First-principles data

At the r2SCAN level, Hg on Hf's site in monoclinic HfO2 (space group P21/c) (net spin 1 μB at charge -1 and 0 μB at charge -2) (remark: such values missed their lab check) shows a relaxation energy in charge state -1, from the equilibrium geometry of charge state -2 of 0.64 eV, a S (q = -1, from the q = -2 geometry) of 18, an effective mode energy in charge state -1, one-dimensional -1/-2 configuration coordinate of 24 meV, a relaxation energy in charge state -2, from the equilibrium geometry of charge state -1 of 0.82 eV, a S (q = -2, from the q = -1 geometry) of 24 and an effective mode energy in charge state -2, one-dimensional -1/-2 configuration coordinate of 26 meV. According to PBEsol ΔSCF on r²SCAN+rVV10 geometries, a C atom (in C2H6N; bonded to 3 H and N; one of 2 alike) of the adsorbed product of the step SiMe3(NMe2) → SiMe3* + NMe2* on adsorbate-free Cu (111) facet (at a coverage of 1.14/nm²) (remark: its lab check passed, but had no case like this; the product may have lower forms) has a C 1s binding energy (referenced to the Fermi level, calibrated to one measured line) of 284.89 eV. At the B2GP-PLYP-D3(BJ)//ωB97X-D3(BJ) level, the gas-phase ion-pair formation e⁻ + ZrF3(NMe2) → ZrF3⁺ + NMe2⁻ + e⁻ (remark: not checked against measurements) shows a thermodynamic energy threshold E_thr at 0 K of 11.44 eV. According to r²SCAN + Boltzmann transport with a constant mean free path, Cu3Au-type Pt3Zn (DFT-r2SCAN optimised crystal structure) (remark: not checked against measurements) has an orbital magnetoresistance with the field perpendicular to the current (three-axis average, field × mean free path = 100 T nm) of 0.87 %, an orbital magnetoresistance with the field perpendicular to the current (three-axis average, field × mean free path = 1000 T nm) of 34 %, a longitudinal orbital magnetoresistance Δρ/ρ at Bℓ = 100 T nm, averaged over three axes of 0.37 % and a longitudinal orbital magnetoresistance Δρ/ρ at Bℓ = 1000 T nm, averaged over three axes of 10 %. At the PBE0-D3(BJ)//ωB97X-D3(BJ) level, the gas-phase dissociative ionization e⁻ + Hf(tBu)(OMe)3 → Hf(tBu)(OMe)2 + OCH3⁺ (rearranged) + 2 e⁻ (remark: not checked against measurements) shows a thermodynamic energy threshold E_thr at 0 K of 12.50 eV. At the r2SCAN level, an O atom (bonded to 3 In and 1 Ga; 3.43 Å from the defect) at interstitial H (charge +1; as a hydroxyl; nearest metals In at 2.5 Å, Ga at 2.7 Å, In at 2.7 Å, In at 2.8 Å and In at 3.1 Å) in amorphous mixed oxide of indium, gallium and zinc in the atomic proportions 2:1:1 (remark: not checked against measurements; a learned potential made the glass; without the cell's charged background, about 0.2 eV higher per unit of positive charge; with the core hole its sign may differ) shows an initial-state O 1s binding energy relative to the average for oxygen in the defect-free film of 0.00 eV and an O 1s binding energy shift without final-state effects, relative to the same atom in the absence of the defect of 0.04 eV. According to rev-vdW-DF2, O2* → 2 O* on EtCp-precovered Ru(0001) (1.9 EtCp/nm²) (surface cell area 1.59 nm²) (remark: not checked against measurements; an adsorbed state may be short-lived) has an energy of reaction with all species adsorbed separately of -3.35 eV. At the scalar-relativistic r²SCAN level, an isolated pair of neutral He and Be atoms (lowest electronic state found, head-on collision, by centre-of-mass energy) (remark: not checked against measurements) shows a closest-approach distance at 1 eV of 1.709 Å, a closest-approach distance at 3 eV of 1.141 Å, a closest-approach distance at 10 eV of 0.789 Å, a closest-approach distance at 30 eV of 0.564 Å, a closest-approach distance at 100 eV of 0.3458 Å and a closest-approach distance at 300 eV of 0.1826 Å.